First-principles data

According to r²SCAN, Y3Au2Ga9 [Immm, orthorhombic] has a volume of 18.8 Å³/atom.
According to r²SCAN, VBO4 [I-4, tetragonal] has a volume of 14.0 Å³/atom.
According to r2SCAN+rVV10, La3AsP2 [I4/mmm, tetragonal] has a volume of 28.3 Å³/atom.
At the r2SCAN+rVV10 level, Ba6Te3Se2S [C2/m, monoclinic] shows a volume of 38.9 Å³/atom.
According to r²SCAN, Ba3Au2Zn2P4 [P-3m1, trigonal] has a volume of 24.4 Å³/atom.
According to r²SCAN, Sr6NiAu2 [R-3, rhombohedral] has a volume of 40.2 Å³/atom.
At the r²SCAN level, TaZnAl [Imma, orthorhombic] shows a volume of 14.9 Å³/atom.
According to r2SCAN+rVV10, C12H24MnN10O10 [P-1, triclinic] has a volume of 8.6 Å³/atom.
At the r²SCAN level, MoCrNi6 [Fmmm, orthorhombic] shows a volume of 11.3 Å³/atom.
According to r²SCAN, Zr2PdAu3 [P4mm, tetragonal] has a volume of 18.3 Å³/atom.
According to r2SCAN+rVV10, C22H14Br2O2 [P-1] has a volume of 10.3 Å³/atom.
According to r²SCAN, Eu(OH)2Cl [P2_1/m, monoclinic] has a volume of 12.2 Å³/atom.
At the r2SCAN+U level, MnFe(PO4)2 [Pmn2_1, orthorhombic] shows a volume of 11.5 Å³/atom.
At the r²SCAN level, Mg4IrAu2 [R-3m] shows a volume of 18.2 Å³/atom.
According to r²SCAN, Cu4Au4In [I4/m, tetragonal] has a volume of 15.6 Å³/atom.
At the r²SCAN level, CeFeRhSi2 [I-4m2, tetragonal] shows a volume of 16.4 Å³/atom.